First-principles data

MgY3Ni8 (space group Cm), neutral Y vacancy (next to 12 Ni and 4 Y), 36-atom cell | BEEF-vdW | DOS within ~0.4 eV of EF 0.871 states/eV per atom
Zr2ZnN (space group R-3m), Hf substituting for Zr, 1 in 14 | HSE12s | DOS within ~0.4 eV of EF 0.364 states/eV per atom
Ga3Ag2Ba (space group P6/mmm) | LDA (VWN) | DOS within ~0.4 eV of EF 0.380 states/eV per atom
Zn8NbZr2Hf (space group Cm), Va_Zn⁰ (site 3 of 4), supercell size: 36 atoms | PBEsol | DOS within ~0.4 eV of EF 0.934 states/eV per atom
Pb2Ag5O6 (space group P-31m), Bi_Ag (3-fold site), on 1 of 10 sublattice sites | vdW-DF3-opt1 | DOS within ~0.4 eV of EF 0.246 states/eV per atom
SrNbIr2Al (space group I-4m2) | r2SCAN | DOS within ~0.4 eV of EF 0.774 states/eV per atom
MoW2Ta2Si10 (space group Fmm2) | BEEF-vdW | DOS within ~0.4 eV of EF 0.221 states/eV per atom
W2NbS5Te (space group Cm), As_S (site 2 of 5), x_As = 10% | LDA | DOS within ~0.4 eV of EF 0.482 states/eV per atom
CaTiSb2 (space group R-3m) | HSE06 | DOS within ~0.4 eV of EF 0.257 states/eV per atom
Sn3Y10Te3 (space group P-62m), Sn_Te⁰, supercell size: 32 atoms | PBEsol | DOS within ~0.4 eV of EF 0.769 states/eV per atom
In2Al2N3P (space group Pm), neutral Al vacancy (next to 3 N and 1 P), 32-atom cell | HSE06 | DOS within ~0.4 eV of EF 0.193 states/eV per atom
Nb5Te4 (space group I4/m), Re substituting for Nb (12-fold site), 1 in 25 | r2SCAN | DOS within ~0.4 eV of EF 0.481 states/eV per atom